First-principles data

ωB97X-D3(BJ) predicts that the association complex formed by RhCl3 and SiH2I2 in the gas phase before they exchange ligands to yield RhCl2I and SiH2ClI (singlet) has a separation of the silicon and chlorine atoms between which the reaction forms a bond of 3.47 Å and a Mayer bond order for the silicon–chlorine bond established in the course of the reaction of 0.04.

ωB97X-D3(BJ) gives the VCl4 + SiH2I2 → VCl3I + SiH2ClI ligand-exchange transition state in the gas phase (doublet path) a bond-forming Si···Cl distance of 2.28 Å and a Si–Cl Mayer bond order (forming bond) of 0.72.

ωB97X-D3(BJ) predicts that the gas-phase reaction HfCl4 + Si(OH)3(Si(OH)3) → Hf(Si(OH)3)Cl3 + SiCl(OH)3 (second reactant: a molecular model of an oxygen vacancy, which is an Si-Si bond; surface modeled: silica) has a d(Si–Cl) of the new bond in the second product of 2.06 Å, a Mayer's bond order for the new silicon-chlorine bond in the second-listed product of 1.13 and a charge on the silicon centre in the second product by Hirshfeld partitioning of 0.52 e.

ωB97X-D3(BJ) predicts that the gas-phase silylation TS for WOCl4 + Si2Cl6 → WO(SiCl3)Cl3 + SiCl4 (singlet path) has a bond-forming Si···Cl distance of 2.12 Å and a Si–Cl Mayer bond order (forming bond) of 0.93.